HSE06 hybrid DFT predicts that SrPdAlSi2 [I-4m2] has a calculated band gap of 0.0 eV.
HSE12s predicts that CuPd2In3 [P-3m1] has an average volume per atom of 17 A^3/atom.